Formula & Symmetry & Method & Remark & Result \\
\hline
C₁₅H₁₂CoN₆O₃ & No. 2 & r2SCAN+rVV10 & - & me* at 2° from [11̄0] 7.4 mₑ \\
ZrCo₂Ni₄ & No. 139 & r2SCAN meta-GGA & - & ρ × λ (worst axis) 12.1 ×10⁻¹⁶ Ω m²; transport spin polarization 20 % \\
Tl2CuSnS4 & I-4 & r2SCAN+rVV10 & - & formation energy from the elements -0.4 eV atom⁻¹ \\
Na₃PuS₄ & No. 13 & r2SCAN meta-GGA & - & electron DOS effective mass 3.7 mₑ; effective density of states in the conduction band at 300 K 1.8e+20 per cm³; separation between the lowest conduction band and the next one of the same spin 0.01 eV; E_CBM(opposite spin) − E_CBM 1.28 eV; effective hole mass 2.5 mₑ; DOS effective mass m*_DOS (holes) 3.1 mₑ \\
TmFe₂O₄ & No. 12 & HSE06 hybrid DFT & 4f levels left out & calculated min. direct gap 0.90 eV \\
V2Cr4Ga3C3 & C2/c & r2SCAN meta-GGA & - & formation energy from the elements -0.3 eV atom⁻¹ \\
V₄SiTe₄S₄ & No. 216 & r2SCAN meta-GGA & - & ratio of bulk modulus to shear modulus 1.35; longitudinal wave velocity 4.18 km/s; S-wave velocity VS 2.55 km/s; Debye sound velocity vD 2.82 km/s; ΘD 293 K; lower limit of lattice thermal conductivity 0.63 W m⁻¹ K⁻¹ \\
Y₂RhSi₃ & No. 69 & r2SCAN meta-GGA & - & ρ × λ (worst axis) 53.8 ×10⁻¹⁶ Ω m² \\
TaCuSn₂ & No. 129 & r2SCAN meta-GGA & - & plasma energy 1.75 eV; rms Fermi velocity ⟨v_F²⟩^(1/2) 2.71 ×10⁵ m/s; ρλ 51.3 ×10⁻¹⁶ Ω m²; lowest free-carrier plasma energy 1.30 eV; maximum plasma energy ħω_p 1.94 eV; best-axis ρλ 43.0 ×10⁻¹⁶ Ω m² \\
HfZr & No. 51 & r2SCAN meta-GGA & - & Hf–Hf nearest-neighbor distance 3.15 angstrom; Hf–Zr nearest-neighbor distance 3.15 angstrom \\
Y₂Co₃Ga₉ & No. 63 & r2SCAN meta-GGA & - & ρ × λ (worst axis) 41.2 ×10⁻¹⁶ Ω m² \\
CaAgMgF₆ & No. 102 & r2SCAN meta-GGA & - & silver electric field gradient (Vzz) 27.4 ×10²¹ V/m²; silver electric field gradient (EFG) asymmetry parameter 0.20; calcium electric field gradient (Vzz) 2.95 ×10²¹ V/m²; calcium electric field gradient (EFG) asymmetry parameter 0.91; modulus of the calcium nuclear quadrupole coupling e²Qq/h 2.91 MHz; highest ν_NQR(Ca) 0.569 MHz \\